* La2Au (Pnma), (001) surface, 14.1 Å film: r²SCAN surface formation energy 0.82 J/m^2
* rhombohedral Cd₅SSeTe₃ (R3m), (11-20)-oriented surface, film 8.9 angstroms in thickness: PET-OMat-S (machine-learned potential) surface formation energy 0.18 J/m^2
* Ag3In (Pmmn), (001) surface, 15.3 Å film: TM (remark: doubtful: it includes the strain energy of another functional's geometry) surface formation energy 0.99 J/m^2
* hexagonal silver aluminum oxide (P6₃/mmc), (10-10)-oriented surface, film 12.5 angstroms in thickness: r²SCAN+SOC (remark: doubtful: it includes the strain energy of another functional's geometry) surface formation energy 1.05 J/m^2